Simulation summary

Compound	Case	Theory	Remark	ΔEB(O 1s) relative to the perfect crystal [eV]
anatase (TiO2)	Bi at the Ti position (BiTi), charge -1, atom: O with 2 Ti at 1.91 to 1.95 Å and 1 Bi at 2.30 Å, 2.3 Å from the defect	PBEsol ΔSCF on r²SCAN geometries	such values missed their lab check	-0.37